First-principles data

rev-vdW-DF2 predicts that the reaction H2* → 2 H* on Al/Rh-terminated RhAl(110) precovered with 15.8 Al per nm² (1.01 nm² surface supercell) (remark: the surface itself rearranges) has a r‡(H–H), breaking bond of 1.10 angstrom, a modulus of the imaginary harmonic frequency of the transition structure on a rigid slab of 1224 1/cm, a net QTAIM charge on the adsorbate in the transition state of -0.83 e and a ZPE correction to the forward barrier of -0.03 eV.
rev-vdW-DF2 predicts that the band of the N-H stretch of NH bonded to Hf and Si (one mode per cell) at the reacting site after the step N-H* + N-HfCl3* → (N)2HfCl2* + HCl (earlier: HfCl4 binds at N-H and loses Cl as HCl) on (0001) face of beta-Si3N4 carrying 6.0 NH2 sites and 6.0 NH sites per nm² (1.5 nm² supercell) (remark: not checked against measurements; the product may have lower forms) has an I_IR per cell (E ⊥ surface) of 0.3 km/mol.
LAK ΔSCF on r2SCAN geometries gives an O atom (neighbours In at 2.04 Å (which has 5 O), In at 2.12 Å (5 O), In at 2.27 Å (6 O); 3.03 Å from the defect) at an O vacancy (charge +2; the missing O was bonded to 4 In; nearest metals In at 2.6 Å, In at 2.7 Å, In at 2.7 Å, In at 2.8 Å and Zn at 3.4 Å) in amorphous In-Zn mixed oxide with a molar In-to-Zn ratio of 1:1 (remark: not checked against measurements; a learned potential made the glass; includes a lasting rearrangement of the glass; without the cell's charged background, about 0.2 eV higher per unit of positive charge) an O 1s binding energy relative to the average for oxygen in the defect-free film of 0.25 eV.
ωB97M-V/SMD//B3LYP-D4 predicts that the sixth transition state in the aqueous cleavage of the Si-N bond of Si(NH2)3-N(CH3)SiH3 (a cluster model of SiCN) by HF with H3O⁺ (3 further explicit waters, etchant at 1 mol/L, its parts already together, associative path; at this point: H transfer) has a Wiberg bond index of the Si–N bond to the leaving group of 0.46, an intrinsic atomic orbital partial charge on the central silicon atom of 1.76 e and a net atomic charge of the leaving N from IAO population analysis of -0.78 e.
DD-PBE0 on HSE06 geometries gives Mg on Al's site next to Ti on Al's site in wurtzite AlN (P63mc) (charge -1, spin 1/2, about Cs symmetry, nucleus: Ti with 4 N at 1.90 to 2.09 Å, part of the defect and with the most spin) (remark: transition-metal guests' couplings missed their lab check; the orbital term is left out, and may be large) a dipolar hyperfine constant T for ⁴⁷Ti (A∥ = a_iso + 2T) of 15.9 MHz.
transition-state theory on RPBE with PBEsol's prefactor gives a single Hf atom adsorbed at the B step edge (triangular microfacet) of Ru(0001) (remark: the same calculation in r2SCAN+rVV10 missed its lab check on barriers; the prefactor is assumed, and may be tenfold off) an exchange-mediated step-descent rate per path, 25 °C of 31 s⁻¹, an exchange-mediated step-descent rate per path, 100 °C of 4500 s⁻¹, an exchange-mediated step-descent rate per path, 250 °C of 1.3e+06 s⁻¹ and an exchange-mediated step-descent rate per path, 400 °C of 3.1e+07 s⁻¹.
RPBE//rev-vdW-DF2 predicts that the reaction SiH3Cl* → SiH3* + Cl* on Si-terminated CoSi2(111) precovered with 3.6 CO per nm² (1.12 nm² cell) (remark: the reactant is unbound in this method, so this means little) has a forward activation barrier from the adsorbed reactant of 1.09 eV.
DFT-PBEsol predicts that a kink in a densely packed, square-faceted step of type A on the (111) facet of Al (aluminum) (Fm-3m) (using the kinked (659) surface without reconstruction, kink separation 9.9 Å, terraces of width 9.4 Å) has a kink relaxation energy (unrelaxed minus relaxed) of 45 meV and a number of extra broken bonds per kink relative to the straight step (3.41 Å cutoff) of 1.
binary-encounter-Bethe (BEB) theory on G0W0 levels//ωB97X-D3(BJ) predicts that gaseous InHEt2 (name: diethylhydridoindium) (remark: not checked against measurements) has a total cross section for ionization by electron impact at 70 eV of 17.6 Å², a total cross section for ionization by electron impact at 100 eV of 17.0 Å², a total cross section for ionization by electron impact at 200 eV of 13.5 Å², a total cross section for ionization by electron impact at 500 eV of 8.00 Å² and a total cross section for ionization by electron impact at 1000 eV of 4.88 Å².
LAK on r2SCAN geometries predicts that an O atom (neighbours In at 2.06 Å (which has 3 O), In at 2.15 Å (6 O), In at 2.18 Å (5 O), In at 2.23 Å (5 O); 4.28 Å from the defect) at an O vacancy holding one H (charge 0; as H on metal; the missing O was bonded to 2 In and 1 Zn; nearest metals Zn at 1.8 Å, In at 1.8 Å, In at 3.3 Å, Ga at 3.5 Å and In at 3.5 Å) in amorphous In-Ga-Zn oxide (In:Ga:Zn = 4:2:3) (remark: a learned potential made the glass; it may ionize in a larger cell; this form is never the stable one in HSE06) has a s-like net spin within the atom's PAW radius of 0.009 electrons and a p-orbital spin population in the atom's PAW sphere of 0.063 electrons.
r2SCAN+rVV10 gives the reaction NH3(g) → NH2* + H* (dissociative adsorption; NH2 goes to the In atom and H to the N atom) at two bonded surface atoms (bare In and bare N) on clean InN(11-20) (1.40 nm² cell) a bond distance of the new N-In bond in the product state of 2.07 angstrom and a bond distance of the new H-N bond in the product state of 1.02 angstrom.
RPBE//r2SCAN+rVV10 gives the etch step *InF3 + *O + HF(g) + H2O(g) → *InF3-F + *O-H + H2O(g) (HF splitting its H-F bond over InF3 and O, with H2O as the proton's relay) on fluorinated bixbyite In2O3(111), with 10.1 F per nm² (at a site with one In that starts bonded to O at 2.09, O at 2.17, O at 2.29, F at 2.11, F at 2.16 and F at 2.24 Å, 1.78 nm² cell) (remark: not checked against measurements; a higher saddle may lie on the way; a lower path may exist; a surface atom is also pulled from its site; the surface has many forms, and lower ones may exist) an energy barrier from the adsorbed reactants to the transition state of 1.06 eV, an E_TS (relative to separated reactants) of 0.02 eV, a reverse barrier from the adsorbed products of 0.39 eV and an overall barrier height (greatest energy of any state above any preceding one, desorption steps included) of 1.08 eV.
DFT-r2SCAN predicts that an O atom (bonded to 4 Zn; 3.97 Å from the defect) at interstitial H (charge -1; as a hydroxyl; nearest metals Zn at 2.3 Å, Zn at 2.5 Å, Zn at 2.8 Å, Zn at 3.0 Å and Zn at 3.4 Å) in amorphous Ga-Zn mixed oxide with a molar Ga-to-Zn ratio of 1:5 (remark: such values missed their lab check; a learned potential made the glass; metals trap two of the electrons, and in HSE06 such forms are almost never as stable as charge +1; includes a lasting rearrangement of the glass) has an oxygen-17 quadrupolar coupling C_Q of 1.78 MHz and a η (EFG) of 0.59.
DFT-HSE06 predicts that the Fe_Ga–Li_Ga complex in beta-gallium oxide (charge -2, spin 5/2, on the Ga site with 6 O at a mean 2.00 Å and the Ga site with 6 O at a mean 2.00 Å, about C1 symmetry, nucleus: O with 2 Ga at 1.81 to 1.93 Å, 1 Fe at 2.01 Å and 1 Li at 2.28 Å, 2.01 Å from the atom with the most spin) has a p-orbital spin population in the atom's PAW sphere of 0.080 electrons.
DFT-r2SCAN gives the Si_Al–O_i complex in corundum (alumina) (charge +1, C1 symmetry, local vibrational mode: the 2nd highest of 2, shared by the defect's O and Si) a KE(defect Si)/KE(mode) of 0.36, a KE(defect O)/KE(mode) of 0.16, a normalised kinetic energy distribution (KED) weight in the mode for a neighbouring O atom 1.41 Å away from the defect's O of 0.13, a normalized kinetic energy distribution (KED) weight in the mode for a neighboring O atom 1.71 Å away from the defect's Si of 0.12 and a tilt of the defect Si atom's oscillation direction away from the c-axis of 44 degrees.
RPBE on r2SCAN geometries gives Na substituting for Ni in amorphous Ni50Zr50 (averaged over sites) (remark: the same calculation in r2SCAN missed its lab check; a learned potential made the glass; only 1 site gave a value; sites were chosen for an easy hop of the host's atom) an excess activation energy of vacancy-mediated hopping over Ni's own (hop barrier difference less vacancy binding) of -0.61 eV.